DFT results

SiF4* on Ir(211)
functional: rev-vdW-DF2
longest F–Si bond in the adsorbed species: 1.58 Å

SiF3I on the Si-terminated (021) facet of TiSi2 in the C49 structure (axis convention a < c < b)
functional: rev-vdW-DF2
longest F–Si bond in the adsorbed species: 1.59 Å
internal Si-I bond length of the adsorbate: 2.40 Å

SiHF3* on Rh(211)
functional: rev-vdW-DF2
remark: some starts fell apart, so it may be short-lived
longest F–Si bond in the adsorbed species: 1.59 Å
internal Si-H bond length of the adsorbate: 1.47 Å

SiF4 on Si-terminated tetragonal MoSi2(112) with 14.5 preadsorbed F atoms per nm², supercell area of 1.24 nm²
functional: rev-vdW-DF2
remark: the surface itself rearranges; the layer rearranges into a lower form than its reference; the layer has a lower arrangement that the search missed; may include a further rebuilding of the surface
longest F–Si bond in the adsorbed species: 1.59 Å